Computed values

RPBE//rev-vdW-DF2 run on Ir(EtCp) adsorbed on Si-terminated IrSi(011) (axes b < a < c) (remark: the same calculation in rev-vdW-DF2 missed its lab check) finished: formation energy with Ir(s), CH4(g) and H2(g) as reference states = 7.21 eV
harmonic transition-state theory on r2SCAN+rVV10//rev-vdW-DF2 run on the reaction AlHCl* → AlCl* + H* on Ru(0001) (remark: the same calculation in rev-vdW-DF2 missed its lab check on barriers) finished: log10 of the reverse rate constant in s⁻¹ at 300 °C, per site at unit coverages = 12.6
DFT (r2SCAN) run on non-crystalline InGaZnO4, O atom (bonded to 2 In and 1 Ga; 3.76 Å from the defect) at an O vacancy (charge 0; the missing O was bonded to 2 In and 2 Zn; nearest metals In at 1.7 Å, Zn at 1.8 Å, In at 2.4 Å, Ga at 3.0 Å and Zn at 3.5 Å) (remark: such values missed their lab check; a learned potential made the glass; includes a lasting rearrangement of the glass) finished: C_Q(¹⁷O) = 4.93 MHz, quadrupolar asymmetry = 0.32
HSE06 at r2SCAN's lattice run on β-Si3N4 (space group P6_3/m), pair made of carbon on the silicon site and oxygen on the nitrogen site (CSi–ON), charge -1, C1 symmetry, local vibrational mode: the highest of 2, mainly a stretch of N-C, in a phonon gap (remark: its lab check passed, but had no case like this) finished: ω_harm = 848 1/cm
DFT (r2SCAN) run on α-Al2O3, pair made of hafnium on the aluminum site and nitrogen on the oxygen site (HfAl–NO), charge 0, C1 symmetry, atom: the defect's N, with 3 Al and 1 Hf as neighbours (remark: the structure may be metastable in r2SCAN) finished: highest local vibrational mode (LVM) frequency with only this atom allowed to move = 844 1/cm, ν̃_E (intermediate-stiffness axis, all other atoms fixed) = 725 1/cm, lowest vibrational wavenumber from the single-atom partial Hessian (all other atoms frozen) = 553 1/cm
ωB97M-V//ωB97X-D3(BJ) run on the gas-phase dissociation PCl2(NHtBu) → PCl2 + NHtBu (remark: not checked against measurements) finished: dissociation energy at 0 K = 3.35 eV
LC-ωPBE-D3(BJ)/SMD//B3LYP-D4 run on the aqueous cleavage of the Si-O bond of SiF3-OSO2OH (a cluster model of SiO2 in sulfuric acid) by HF, 3 further explicit waters, etchant at 1 mol/L, an alternative to the lowest path found, associative path (remark: this method missed its lab check) finished: overall free-energy barrier ΔG‡ (25 °C, largest climb from the reactants or any earlier minimum) = 20.5 kJ mol⁻¹
HSE06 on r2SCAN geometries run on amorphous In-Ga oxide (In:Ga = 2:1), O atom (bonded to 3 Ga; 3.65 Å from the defect) at an O vacancy (charge +2; the missing O was bonded to 3 In and 1 Ga; nearest metals In at 2.1 Å, Ga at 2.1 Å, In at 2.4 Å, In at 2.7 Å and Ga at 3.1 Å) (remark: such values missed their lab check; a learned potential made the glass) finished: C_Q(¹⁷O) = 6.01 MHz